{"compound": "CaNiBN", "space_group": "P4/nmm", "method": "r2SCAN meta-GGA", "shear modulus [GPa]": 80, "Young's modulus [GPa]": 202}
{"compound": "YTi5N4", "space_group": "#12", "system": "(100)-oriented surface", "method": "r2SCAN meta-GGA", "surface energy [J/m2]": 1.31}
{"compound": "Ni4Al", "space_group": "#87", "method": "r2SCAN+rVV10", "largest atomic moment [μB]": 0.43, "magnetisation [T]": 0.33, "size of the spin polarisation at Fermi level [%]": 53, "lead of parallel spins over the best other order [meV per magnetic atom]": 15}
{"compound": "Zn2TeS", "space_group": "I-42d", "method": "DD-r2SCANH with spin-orbit coupling", "excess of the least direct gap over the band gap by DD-r2SCANH [eV]": 0.00}
{"compound": "AgGe2Te3", "space_group": "#2", "method": "r2SCAN+rVV10", "theoretical band gap [eV]": 0.22}
{"compound": "Li2Ca", "space_group": "Fd-3m", "method": "r2SCAN meta-GGA", "magnetic moment [μB/atom]": 0.00}
{"compound": "SrBe3O4", "space_group": "#190", "method": "HSE06 hybrid DFT", "theoretical least direct gap [eV]": 5.75}
{"compound": "Ca2CdP2", "space_group": "Cmc21", "method": "the study of doping limits (r2SCAN, against HSE06's band edges)", "n-type doping limit below the conduction-band bottom [eV]": 0.36, "p-type doping limit above the valence-band top [eV]": 0.22}